tetragonal Tm2MgGe2 (thulium magnesium germanide) [P4/mbm], (001) face, terminated by MgGe2 over 2 Tm by r2SCAN → E_vac − EF 4.28 eV
monoclinic K3FeO3 (potassium iron oxide) [C2/m], (11-1) face, terminated by K over K2O, from the bulk band edges by r2SCAN+U → E_vac − E_CBM 0.04 eV